DFT results

[r2SCAN] ordered RuGe0.5Si0.5 (P4/mmm, tetragonal): density of states within about 0.4 eV of the Fermi level = 0.162 states/eV per atom
[r2SCAN] WMo2 (C2/m, monoclinic), Mn_Mo center (next to 4 Mo and 4 W), substitution level 1/24: density of states within about 0.4 eV of the Fermi level = 0.541 states/eV per atom, spin polarisation near the Fermi level = 5.52 %, net spin moment of the cell = 2.913 μB, largest spin moment on one atom = 3.118 μB
[r2SCAN] simple cubic germanium, Bi_Ge center, substitution level 1/32: density of states within about 0.4 eV of the Fermi level = 0.449 states/eV per atom
[AM05] FeB-type hafnium monosilicide: density of states within about 0.4 eV of the Fermi level = 0.277 states/eV per atom
[PBE+D3(BJ)] W3MoS4Te4 (Pm, monoclinic), V_S (q = 0) center (site 4 of 4), supercell size: 24 atoms (remark: doubtful): density of states within about 0.4 eV of the Fermi level = 0.355 states/eV per atom
[rev-vdW-DF2] In3GaGeTe5 (C2, monoclinic), P_Te center (site 5 of 5), substitution level 1/15: density of states within about 0.4 eV of the Fermi level = 0.389 states/eV per atom
[PBE] TiTaAl4 (Imma, orthorhombic), V_Al (q = 0) center (site 1 of 4), supercell size: 24 atoms: density of states within about 0.4 eV of the Fermi level = 0.497 states/eV per atom
[PBEsol] C15 HfZn2 (Fd-3m) (remark: doubtful): density of states within about 0.4 eV of the Fermi level = 0.905 states/eV per atom
[r2SCAN] Hf2TiNiSi4 (Pm, monoclinic): density of states within about 0.4 eV of the Fermi level = 0.493 states/eV per atom, energy of mixing from Ti3NiSi4 and Hf3NiSi4 in the Pm structure = 11.04 meV/atom
[LAK] Ge5Si2C (P3m1, trigonal): density of states within about 0.4 eV of the Fermi level = 0.064 states/eV per atom
[PBE] Pd6SiGe2 (P-6, hexagonal): density of states within about 0.4 eV of the Fermi level = 0.227 states/eV per atom
[revPBE] SnSi4GeC4 (Cm, monoclinic): density of states within about 0.4 eV of the Fermi level = 0.085 states/eV per atom
[LAK] RuPtPd4Bi6 (R-3, rhombohedral): density of states within about 0.4 eV of the Fermi level = 0.514 states/eV per atom
[TPSS] Zr2TaC (P63/mmc): density of states within about 0.4 eV of the Fermi level = 0.825 states/eV per atom
[WC] SrSn3 (Pm-3m, cubic) (remark: doubtful): density of states within about 0.4 eV of the Fermi level = 0.454 states/eV per atom
[PBEsol] orthorhombic copper diselenide, S_Se center, x_S = 6.25%: density of states within about 0.4 eV of the Fermi level = 0.495 states/eV per atom
[PBEsol] bismuth monoselenide (BiSe) (Fm-3m, cubic): density of states within about 0.4 eV of the Fermi level = 0.677 states/eV per atom
[vdW-DF-C09] ordered AuBr0.5I0.5 (Amm2, orthorhombic), Te_Br center, substitution level 1/8: density of states within about 0.4 eV of the Fermi level = 0.271 states/eV per atom
[PBE+D3(BJ)] 2H-tantalum(IV) sulfide, V_Ta (q = 0) center, supercell size: 24 atoms (remark: doubtful): density of states within about 0.4 eV of the Fermi level = 0.589 states/eV per atom
[PBE+D3] GaAl5N3As3 (P3m1): density of states within about 0.4 eV of the Fermi level = 0.081 states/eV per atom
[r2SCAN] ZrCuSiAs (P4/nmm, tetragonal), Hf_Zr center, x_Hf = 25%: density of states within about 0.4 eV of the Fermi level = 0.180 states/eV per atom
[PBEsol] Sr2TiRuO6 (I4/m, tetragonal), F_O center (6-fold site), x_F = 16.7% (remark: doubtful): density of states within about 0.4 eV of the Fermi level = 0.311 states/eV per atom, spin polarisation near the Fermi level = -43.22 %
[r2SCAN] ordered Hf0.5Zr0.5Mo2 (F-43m, cubic), W_Mo center, x_W = 25%: density of states within about 0.4 eV of the Fermi level = 0.512 states/eV per atom
[PBEsol] Ag5CuSn2 (Pm, monoclinic), Au_Ag center (site 3 of 5), x_Au = 5%: density of states within about 0.4 eV of the Fermi level = 0.267 states/eV per atom
[PBEsol] Hf3Ge2 (P4/mbm, tetragonal), V_Ge (q = 0) center, supercell size: 40 atoms: density of states within about 0.4 eV of the Fermi level = 0.687 states/eV per atom
[r2SCAN] ordered W0.875Mo0.125 (P-4m2, tetragonal), W_Mo (q = 0) center, supercell size: 32 atoms: density of states within about 0.4 eV of the Fermi level = 0.393 states/eV per atom
[PBEsol] Hf7TiC4N4 (Pmm2, orthorhombic), W_Hf center (site 5 of 5), substitution level 1/14: density of states within about 0.4 eV of the Fermi level = 0.251 states/eV per atom
[PBEsol] ordered Hf0.6Zr0.4N (R-3m, rhombohedral), V_Zr (q = 0) center, supercell size: 30 atoms: density of states within about 0.4 eV of the Fermi level = 0.268 states/eV per atom
[PBE] WNbS3Te (P3m1) (remark: doubtful): density of states within about 0.4 eV of the Fermi level = 0.484 states/eV per atom
[PBEsol] ordered Sn0.5Ge0.25Si0.25 (Pmm2, orthorhombic), Sb_Ge center, x_Sb = 25%: density of states within about 0.4 eV of the Fermi level = 0.185 states/eV per atom
[PBE+D2] Ti3S5Se (P3m1, trigonal): density of states within about 0.4 eV of the Fermi level = 0.237 states/eV per atom
[LAK] Ti2CN (R-3m, rhombohedral), Mo_Ti center, x_Mo = 12.5%: density of states within about 0.4 eV of the Fermi level = 0.310 states/eV per atom